r2SCAN+rVV10 run on clean Si(111)-2×2 with adatoms, band of the antisymmetric Si-H stretch of SiH2 bonded to Cl and Si (one mode per cell) at the reacting site after the step SiH2Cl2(g) → SiH2Cl* + Cl* (at an adatom and the nearest rest atom (bare Si and bare Si)), simulation cell of 1.5 nm² (remark: not checked against measurements; this method's intensities are noisy on Si and Ge, and weak ones by twofold or more; the product may have lower forms) finished: integrated IR absorption intensity per cell, polarised along the surface normal = 0.7 km/mol
rev-vdW-DF2 run on hydroxylated wurtzite ZnO(0001), with 5.6 bridging OH per nm², band of the bend of OH bonded to three Zn (the lower in wavenumber of 2 such; one mode per cell), 1.1 nm² cell (remark: not checked against measurements; the slab has an unscreened polarization field) finished: integrated IR absorption intensity per cell, polarised along the surface normal = 0.0 km/mol
r2SCAN+rVV10 run on (101) surface of α-cristobalite SiO2 with 4.9 Q³ silanols/nm², band of the antisymmetric Si-O stretch of O bonded to two Si (one mode per cell) at the reacting site after the step O-H* + SiMe3Cl → O-SiMe2Cl* + CH4, simulation cell of 1.6 nm² (remark: not checked against measurements; the product may have lower forms) finished: integrated IR absorption intensity per cell, polarised along the surface normal = 330 km/mol
r2SCAN+rVV10 run on (NH2 + H)/AlN(10-10) at full coverage (one NH2 atop each surface Al, one H atop each surface N), band of the Al-N stretch of NH2 bonded to Al (mixed with the motion of the slab's own bonds; 2 modes per cell) at the reacting site before the step N-H* + Hf(NEtMe)4 → N-Hf(NEtMe)3* + HNEtMe, simulation cell of 0.9 nm² (remark: not checked against measurements) finished: integrated IR absorption intensity per cell, polarised along the surface normal = 1.9 km/mol
PBEsol run on (0001) face of beta-Si3N4 carrying 6.0 NH2 sites and 6.0 NH sites per nm², band of the Si-N stretch of NH2 bonded to Si (mixed with the motion of the slab's own bonds; one mode per cell) at the reacting site before the step N-MoF5* + N2H4 → N-MoF4(NHNH2)* + HF (earlier: MoF6 binds at N-H and loses F as HF; one surface proton had also moved), simulation cell of 1.5 nm² (remark: not checked against measurements; less sure, as it couples to atoms that were held; rough, from few k-points) finished: per-cell infrared absorption intensity summed over x and y in the surface plane = 18 km/mol
rev-vdW-DF2 run on hydroxylated α-Al2O3(0001), with 15.3 bridging OH per nm², band of the O-H stretch of hydrogen-bonded OH bonded to two Al (2 modes per cell) at the reacting site before the step O-H* + HfI4 → O-HfI3* + HI, 1.4 nm² cell (remark: not checked against measurements) finished: integrated IR absorption intensity per cell, polarised along the surface normal = 0.5 km/mol
r2SCAN+rVV10 run on otherwise H-covered Ge(001)-2×1, with its top layer of Si, band of the Si-H stretch of SiH bonded to Cl and two Ge (one mode per cell) at the reacting site before the step Cl* + H* → HCl(g) (with both atoms from the first of two neighbouring top atoms that aren't dimerised (SiH-Cl and SiH-H); each site atom also has an outer H), simulation cell of 2.6 nm² (remark: not checked against measurements; this method's intensities are noisy on Si and Ge, and weak ones by twofold or more) finished: integrated IR absorption intensity per cell, polarised along the surface normal = 0.3 km/mol
PBEsol run on hydroxylated monoclinic HfO2(-111), with 2.3 terminal OH and 2.3 bridging OH per nm², band of the O-H stretch of hydrogen-bonded OH bonded to two Hf (the higher in wavenumber of 2 such; one mode per cell) at the reacting site after the step O-H* + WF6 → O-WF5* + HF, 1.3 nm² cell (remark: not checked against measurements; the product may have lower forms; rough, from few k-points) finished: per-cell infrared absorption intensity summed over x and y in the surface plane = 1200 km/mol